At the r2SCAN meta-GGA level, NaLaHf2O6 (Amm2) shows a theoretical band gap Eg of 4.29 eV.
At the r2SCAN meta-GGA level, LuIn3 (Pm-3m) (remark: doubtful) shows a mean magnitude of the group velocity on the Fermi surface of 7.552 10⁵ m/s.
At the DFT (PBEsol) level, EuSnO2S (P4/mmm) shows a ΔEf of -1.70 eV atom⁻¹.
At the PET-MAD-S 1.6 (machine-learned potential) level, Pt2CuHg (Fm-3m) shows a lowest zone-center optical phonon frequency (negative if imaginary) of 97.13 1/cm.